CSe in Pnma (at 1 GPa) was studied in MS-PBEl, where its harmonic average of the effective mass of holes over crystal directions equals 2.432 m_e.

calcium thioaluminate in #97 was studied in DFT (r2SCAN), where its cell volume per atom equals 22 Å^3/atom.

Within vdW-DF2, CoPt7 in I4/mmm (remark: doubtful: it includes the strain energy of another functional's geometry) is found to have a formation energy per atom of 0.2 eV atom⁻¹.

Sr2PdAl in #160 was studied in N12, where its density of states within about 0.2 eV of the Fermi energy equals 0.810 states/eV per atom and its average v_F equals 4.158 10⁵ m/s.

BeAg2GeS4 in I-42m was studied in PET-MAD-S 1.6 (machine-learned potential), where its formation energy per atom equals -0.5 eV atom⁻¹.

PbGe2Si5 in #25 (under 4 GPa) was studied in r2SCAN+rVV10 (remark: doubtful), where its 589 nm extinction coefficient equals 0.578.

Pt2S2SeTe in #1 (P1 configuration, 58% heteroatomic pairs) was studied in rev-vdW-DF2, where its cell volume per atom equals 21 Å^3/atom.

Within DFT-PBEsol, Hf3Zr3PtPd in #146 is found to have a C33 of 168.2 GPa, a C44 of 51.81 GPa, a Hill-averaged Poisson ratio of 0.389, a polycrystalline P-wave velocity of 3.946 km/s, a polycrystalline shear wave velocity of 1.685 km/s and a Debye temperature (elastic) of 211.1 K.

KB2AsO6 in #148 was studied in DFT (r2SCAN), where its K_0 equals 78 GPa.

Within DFT (LDA), Pd2CrTe4 in #12 (moments alternating up-down-up-down) is found to have a calculated band-gap energy of 0.0 eV.

Within DFT-PBEsol, SrPdF6 in R-3 is found to have a VRH shear modulus G of 9.44 GPa, a modulus of elasticity (Hill average) of 23.59 GPa, a C11 of 25.37 GPa, a C12 of 3.69 GPa and a C13 of 13.35 GPa.

NaLiRu2S6 in #5 was studied in MACE-MPA-0 (machine-learned potential) (remark: without LO-TO splitting), where its highest-frequency Γ mode without LO–TO splitting equals 428 cm^-1.